Calculated properties

Formula & Case & Method & Remark & Pseudocubic short-axis length [angstrom] & Intermediate pseudocubic lattice constant [angstrom] & Maximum pseudocubic lattice parameter [angstrom] \\
\hline
antipolar orthorhombic (Pbca) HfO2 doped with 6.25 cat.% Ti & clamped to the polar phase's (111) plane at +1% biaxial strain, in its own lowest orientation, one quasi-random Hf30Ti2O64 cell & DFT-LDA & not checked against measurements & 4.960 & 5.005 & 5.187 \\